Simulation summary

O6 P2 Ru1 (C2/c), neutral vacant Ru site (VRu)
functional: r2SCAN
ΔM$_{tot}$ per vacancy: 2 μB

Al3 C3 Y1 (R3m), neutral vacant Al site (VAl)
functional: r2SCAN
ΔM$_{tot}$ per vacancy: 0.00 μB

N2 Ni1 W1 (P6$_{3}$/mmc), neutral vacant N site (VN)
functional: r2SCAN
ΔM$_{tot}$ per vacancy: 0.74 μB

Bi1 K2 S1 Te1 (P$\bar{1}$), neutral vacant Bi site (VBi)
functional: r2SCAN+rVV10
ΔM$_{tot}$ per vacancy: 1 μB

Be1 Ca2 N2 (I4/mmm), neutral vacant N site (VN)
functional: r2SCAN
remark: unsure
ΔM$_{tot}$ per vacancy: 0.00 μB

Ga1 Ge1 Pt2 Se8 (C2/m), neutral vacant Se site (VSe)
functional: r2SCAN+D4
ΔM$_{tot}$ per vacancy: 0.00 μB

Be1 N2 Th1 (Pnma), neutral vacant N site (VN)
functional: r2SCAN
ΔM$_{tot}$ per vacancy: 0.00 μB

N3 Re5 Ti1 (P6$_{3}$mc), neutral vacant N site (VN)
functional: r2SCAN
ΔM$_{tot}$ per vacancy: 0.00 μB

N1 Ti2 (Fd$\bar{3}$m), neutral vacant N site (VN)
functional: r2SCAN
ΔM$_{tot}$ per vacancy: 0.00 μB

As6 Hf1 O24 Sc4 Zn1 (Imm2), neutral vacant O site (VO)
functional: r2SCAN
ΔM$_{tot}$ per vacancy: 0.00 μB

ThSn2S4 (P2/c), neutral S vacancy
functional: HSE06+D3
ΔM$_{tot}$ per vacancy: 0.00 μB

La3Al2O7 (I4/mmm), neutral O vacancy
functional: r2SCAN
ΔM$_{tot}$ per vacancy: 0.00 μB

Hg1 Na4 Te2 (P4/mmm), neutral vacant Te site (VTe)
functional: r2SCAN+rVV10
ΔM$_{tot}$ per vacancy: 0.00 μB

Ag1 Hf1 Pd2 (I4/mmm), neutral vacant Pd site (VPd)
functional: r2SCAN
ΔM$_{tot}$ per vacancy: 0.00 μB

CuTh2N3 (Immm), neutral N vacancy
functional: r2SCAN
ΔM$_{tot}$ per vacancy: 0.00 μB

ordered Sn$_{0.25}$Ge$_{0.5}$Si$_{0.25}$ (I$\bar{4}$2d), neutral vacant Si site (VSi)
functional: r2SCAN
ΔM$_{tot}$ per vacancy: 0.00 μB

Al1 Nb1 Pt1 (F$\bar{4}$3m), neutral vacant Al site (VAl)
functional: r2SCAN
ΔM$_{tot}$ per vacancy: 1.69 μB

wolframite InTaO$_{4}$ (P2/c), neutral vacant O site (VO)
functional: r2SCANh
ΔM$_{tot}$ per vacancy: 0.00 μB

Co4 Ga3 Sc9 (P4/mmm), neutral vacant Sc site (VSc)
functional: r2SCAN
ΔM$_{tot}$ per vacancy: 2.17 μB

Mg1 Mo3 Te4 (P$\bar{1}$), neutral vacant Te site (VTe)
functional: r2SCAN
ΔM$_{tot}$ per vacancy: 0.00 μB

Ba5BeB2N6 (I4/mmm), neutral Ba vacancy
functional: r2SCAN+rVV10
remark: unsure
ΔM$_{tot}$ per vacancy: 0.00 μB

Ge1 N2 Sc3 (P6$_{3}$/mmc), neutral vacant N site (VN)
functional: r2SCAN
ΔM$_{tot}$ per vacancy: 0.00 μB

Sb1 Sc3 Se6 (C2/m), neutral vacant Sb site (VSb)
functional: r2SCAN+rVV10
ΔM$_{tot}$ per vacancy: 0.00 μB

quaternary Heusler MnCoRhSn (F-43m), neutral Co vacancy
functional: r2SCAN
ΔM$_{tot}$ per vacancy: -1.28 μB